compound  symmetry  method  result
intermetallic Mg4Pd2CuAu  R-3m  DFT-r2SCAN  11 component of the elastic stiffness tensor in Voigt notation 160 GPa; 12 component of the elastic stiffness tensor in Voigt notation 68.7 GPa; 13 component of the elastic stiffness tensor in Voigt notation 53.7 GPa; 33 component of the elastic stiffness tensor in Voigt notation 174 GPa; 44 component of the elastic stiffness tensor in Voigt notation 29.5 GPa; 14 component of the elastic stiffness tensor in Voigt notation -23.0 GPa
strontium silver ruthenium oxide (Sr2AgRuO6)  R3  DFT-r2SCAN  15 component of the elastic stiffness tensor in Voigt notation -1.0 GPa
Ca8In2Ge  C2/m  DFT-r2SCAN  11 component of the elastic stiffness tensor in Voigt notation 44.2 GPa; 12 component of the elastic stiffness tensor in Voigt notation 16.7 GPa; 13 component of the elastic stiffness tensor in Voigt notation 15.3 GPa; 22 component of the elastic stiffness tensor in Voigt notation 62.1 GPa; 23 component of the elastic stiffness tensor in Voigt notation 19.1 GPa; 33 component of the elastic stiffness tensor in Voigt notation 50.6 GPa
PdV2Se4S2  C2/m  r2SCAN+rVV10  44 component of the elastic stiffness tensor in Voigt notation 17.7 GPa; 55 component of the elastic stiffness tensor in Voigt notation 17.2 GPa; 66 component of the elastic stiffness tensor in Voigt notation 12.1 GPa; 15 component of the elastic stiffness tensor in Voigt notation 1.3 GPa; 25 component of the elastic stiffness tensor in Voigt notation 5.0 GPa; 35 component of the elastic stiffness tensor in Voigt notation 22.1 GPa